DFT results

At the GGA-PBE level, In4SbAs3 [P-43m] shows an E_form of -0.21 eV/atom.
According to DFT-LDA, Al4Bi2AsSb [P-42m] (remark: without LO-TO splitting) has a top zone-centre optical mode of 349 cm⁻¹.
According to PW91, CaYAl8 [Cmmm] (uniaxial [010] strain of +1.2%) has a calculated energy band gap of 0.00 eV.
At the PBE+U level, Ca3InNiO6 [R-3c] shows an E_form of -2.47 eV/atom.
At the r²SCAN+rVV10 level, WSnTe4 [P3m1] shows an average volume per atom of 29.4 Å3/atom.
According to GGA-PBEsol, Cu6ZnGe [P-6m2] (-0.8% (0001) biaxial strain) has a DOS near E_F (about ±0.2 eV) of 0.296 states/eV per atom, a strain-induced change in total energy of 1.471 meV atom⁻¹ and an average of the two in-plane principal stresses (tension taken as positive) of -2.415 GPa.
According to PBE+D3(BJ), TaNbS3Se [P3m1] (+0.8% (0001) biaxial strain) has a calculated energy band gap of 0.00 eV.
According to GFN1-xTB (tight binding), SnSi5 [P3m1] (remark: without LO-TO splitting) has a top zone-centre optical mode of 467 cm⁻¹.